First-principles data

Q: What does PET-OMAD-S (machine-learned potential) give for Sb substituting for Bi (next to 6 Te) in GeBi4STe6 (P-3m1) (1 in 12) (remark: doubtful: it includes the strain energy of another functional's geometry)?
A: The substitutional energy is 0.24 eV.

Q: What does LDA give for Al at the Ga position (Al(Ga)) in D03 Fe3Ga (1 in 8)?
A: The substitutional energy is -0.35 eV.

Q: What does MACE-MPA-0+D3(BJ) (machine-learned potential) give for Cl at the S position (Cl(S)) (2-fold site) in triclinic AsKS3 (P1) (1 in 18) (remark: doubtful: it relaxed to a cell whose proportions differ from the given one's by over 8%)?
A: The substitutional energy is -0.60 eV.

Task: estimate the PET-OMAD-S (machine-learned potential) result for Pd at the Pt position (Pd(Pt)) in tetragonal Sc3Pt2Au intermetallic (P4/mmm) (1 in 8).
Answer: substitutional energy 0.54 eV

Task: estimate the HSE06 result for B at the N position (B(N)) (next to 4 Hf, 1 Mo and 1 Ti) in orthorhombic Hf2TiMoN2 (hafnium titanium molybdenum nitride) (Amm2) (1 in 8).
Answer: substitutional energy 2.34 eV

Q: What does HSE06 give for Ag at the Hg position (Ag(Hg)) in tetragonal HgSe (mercury selenide) (P42/mnm) (1 in 16) (remark: doubtful: it includes the strain energy of another functional's geometry)?
A: The substitutional energy is 1.03 eV.

Task: estimate the LDA result for O at the N position (O(N)) (next to 2 Al and 2 Ga) in orthorhombic ordered In0.25Ga0.25Al0.5N (Amm2) (1 in 32) (remark: doubtful: it includes the strain energy of another functional's geometry).
Answer: substitutional energy -0.73 eV

Task: estimate the PBEsol result for Bi at the Sb position (Bi(Sb)) (9-fold site) in monoclinic Pd2Sb (palladium antimonide) (Cc) (1 in 12).
Answer: substitutional energy 0.79 eV

Task: estimate the PBEsol+D3(BJ) result for Sb at the Se position (Sb(Se)) (site 2 of 2) in monoclinic ordered Mg0.5Cd0.5Se0.75Te0.25 (C2) (1 in 12) (remark: doubtful: it includes the strain energy of another functional's geometry).
Answer: substitutional energy 2.85 eV

Q: What does r2SCAN+D3(BJ) give for Sb at the N position (Sb(N)) (site 6 of 8) in orthorhombic YScN2 (yttrium scandium nitride) (Pmm2) (1 in 16) (remark: doubtful: it includes the strain energy of another functional's geometry)?
A: The substitutional energy is 7.92 eV.

Task: estimate the r2SCAN result for Br substituting for S (site 2 of 2) in MgCd2S3 (Immm) (1 in 15).
Answer: substitutional energy 0.42 eV

Task: estimate the r2SCAN result for Mo at the W position (Mo(W)) in trigonal ordered Rb1.5Na0.5WO4 (P-3m1) (1 in 6) (remark: doubtful: two programs disagree under PBEsol).
Answer: substitutional energy 0.61 eV

Task: estimate the r2SCAN result for Nb at the Hf position (Nb(Hf)) in hexagonal Hf2S (hafnium sulfide) (P63/mmc) (1 in 16).
Answer: substitutional energy 1.00 eV

Q: What does r2SCAN+rVV10 give for Ta at the Mo position (Ta(Mo)) (8-fold site) in tetragonal V4Mo3Co intermetallic (P4/mmm) (1 in 12) (remark: doubtful: it includes the strain energy of another functional's geometry)?
A: The substitutional energy is 0.28 eV.

Q: What does PET-OMat-S (machine-learned potential) give for Si at the Ga position (Si(Ga)) (14-fold site) in cubic ScCoGa3 intermetallic (Pm-3m) (1 in 18)?
A: The substitutional energy is 0.03 eV.

Q: What does HSE06 give for Ca at the Y position (Ca(Y)) in tetragonal YGaAl6N8 (yttrium gallium aluminum nitride) (P-42m) (1 in 4) (remark: doubtful: it includes the strain energy of another functional's geometry)?
A: The substitutional energy is 3.71 eV.

Q: What does PBEsol give for Zr at the Ti position (Zr(Ti)) in L21 AlCu2Ti (1 in 8)?
A: The substitutional energy is -0.14 eV.

Task: estimate the r2SCAN+rVV10 result for P substituting for Se (site 6 of 6) in HfZrPtSe6 (P3m1) (1 in 24).
Answer: substitutional energy 0.91 eV

Q: What does PBEsol give for Au at the Cu position (Au(Cu)) in chalcopyrite BCuS2 (1 in 8)?
A: The substitutional energy is 1.40 eV.

Q: What does r2SCAN give for Ru substituting for Al in ZnAl2O4 spinel (Fd-3m) (1 in 8)?
A: The substitutional energy is 6.51 eV.

Q: What does PET-OMat-S (machine-learned potential) give for Ir at the Ru position (Ir(Ru)) in modified-fluorite O2Ru (1 in 8)?
A: The substitutional energy is 0.73 eV.

Task: estimate the rev-vdW-DF2 result for Ge at the B position (Ge(B)) in rhombohedral B2O6Sr3 (R-3c) (1 in 8) (remark: doubtful: it includes the strain energy of another functional's geometry).
Answer: substitutional energy 4.32 eV

Q: What does PET-MAD-S 1.6 (machine-learned potential) give for Pb substituting for In (site 1 of 2) in In3AlAs4 (Amm2) (1 in 12)?
A: The substitutional energy is 1.15 eV.

Q: What does LDA give for Re at the W position (Re(W)) in scheelite-type BaO4W (I41/a) (1 in 4) (remark: doubtful: it includes the strain energy of another functional's geometry)?
A: The substitutional energy is 3.31 eV.